First-principles data

1. Heusler MnCu2In, (110) face, film thickness 4.3 Å: PBEsol+DMFT largest lasting moment of a d shell in the paramagnet 3.863 μB, largest instantaneous moment of a d shell 3.936 μB
2. Fe4Pt3Ni5 in Pm, no. 6, V_Ni[0] defect (site 3 of 3), supercell of 24 atoms: PBEsol+DMFT largest lasting moment of a d shell in the paramagnet 2.547 μB, largest instantaneous moment of a d shell 2.780 μB
3. MoVS3Te in P3m1, no. 156, I_Te defect (next to 3 Mo), with 16.7% iodine: PBEsol+DMFT largest lasting moment of a d shell in the paramagnet 0.770 μB, largest instantaneous moment of a d shell 1.988 μB
4. fct CoPt, Mn_Co defect, with 12.5% manganese: PBEsol+DMFT largest lasting moment of a d shell in the paramagnet 3.602 μB, largest instantaneous moment of a d shell 3.766 μB
5. Co3Al4 in R-3m, no. 166, (10-11) face, film thickness 10.2 Å: PBEsol+DMFT largest lasting moment of a d shell in the paramagnet 0.725 μB, largest instantaneous moment of a d shell 1.453 μB, mass enhancement of the quasiparticles 1.850
6. TaMoCo4Pt2 in Amm2, no. 38, Pt_Ta[0] defect, supercell of 32 atoms: PBEsol+DMFT largest lasting moment of a d shell in the paramagnet 0.600 μB, largest instantaneous moment of a d shell 1.795 μB
7. CrPd3Cu3 in P63/m, (0001) surface, 4.4 Å film: PBEsol+DMFT (remark: not the ground state) largest lasting moment of a d shell in the paramagnet 4.411 μB, largest instantaneous moment of a d shell 4.483 μB
8. VNi2Zn in Cmmm, no. 65: PBEsol+DMFT largest lasting moment of a d shell in the paramagnet 0.352 μB, largest instantaneous moment of a d shell 1.940 μB, mass enhancement of the quasiparticles 1.421